Calculated properties

With HSE06-D3(BJ)//r2SCAN+rVV10, we obtain for the reaction O-Ni(acac)* + N2H4 → O-Ni(NHNH2)* + Hacac (co-reactant's ligand exchange; following O-H* + Ni(acac)2 → O-Ni(acac)* + Hacac; the grafted Ni is bonded to one O and one OH of the surface) on α-cristobalite SiO2(101) with 4.9 single silanols per nm² (1.63 nm² cell) (remark: not checked against measurements) an E_ads before reaction (negative = bound) of -0.94 eV, a reaction energy ΔE, separated reactants → separated products of 1.57 eV, an E(separated products, best site found) − E(separated reactants) of 1.26 eV, an E_rxn with the gaseous product still adsorbed, relative to the separated reactants of 0.26 eV and a desorption energy of the gas-phase product of 1.31 eV.
Calculations on the reaction Si2H6(g) + Cl* → SiH3* + SiH3Cl(g) (exchange with a surface group; the two bonds swap partners) at a surface Ge atom on Cl-terminated Ge(110) (cell cross-section 1.36 nm² parallel to the surface) with r2SCAN+rVV10 (remark: not checked against measurements; includes the strain of a crowded layer) yield an E_ads before reaction (negative = bound) of -0.29 eV and a reaction energy ΔE, separated reactants → separated products of -0.84 eV.
Calculations on the etch step (*N)SiF3 + PF3(g) → *N(PF2) + SiF4(g) (PF3 breaking the last Si-N back bond; once the site has reacted with 2 HF) on β-Si3N4(0001) with 6.0 NH2 and 6.0 NH per nm² (1.50 nm² cell) with RPBE//r2SCAN+rVV10 (remark: not checked against measurements) yield an adsorption energy E_ads before reaction (negative = exothermic) of 0.14 eV, an overall reaction energy (isolated reactants to isolated products) of 0.08 eV, an E(separated products) − E(separated reactants) at the best site found of -0.20 eV and an energy of reaction from infinitely separated reactants to surface-bound products prior to desorption of 0.50 eV.
Calculations on the etch step (*Si)3SiI + HI(g) → (*Si)2SiI2 + *SiH (HI breaking the Si-Si back bond) on (111)-oriented silicon in which every top surface atom carries one H atom (computational cell spanning 1.15 nm² in the surface plane) with HSE06-D3(BJ)//r2SCAN+rVV10 with a ωB97M-V cluster correction (remark: not checked against measurements) yield an adsorption energy E_ads before reaction (negative = exothermic) of -0.24 eV and a reaction energy from separated reactants to product of 0.59 eV.